When solid Al(C7H9O2)3 (C7H9O2 has SMILES CC(=O)C1=C([O-])CCC1) (molecular solid, P21/c, 4 f.u. per primitive cell) is calculated with rev-vdW-DF2, the mean distance between bonded aluminum and oxygen atoms is 1.905 Å, the shortest C···H contact between neighbouring molecules is 2.50 Å, the shortest O···H contact between neighbouring molecules is 2.31 Å and the minimum intermolecular H–H distance is 2.13 Å.